DFT results

Ca$_{2}$Au$_{3}$Zn$_{4}$Sn (space group P$\bar{4}$m2), neutral vacant Ca site, supercell size: 30 atoms, reference: pure elements by BEEF-vdW (remark: doubtful: it includes the strain energy of another functional's geometry) → formation energy E$_{f}$ 2.47 eV